With LDA, we obtain for Pb2TiRuO6 (No. 225) a net magnetic moment μ of 0.00 μB/atom.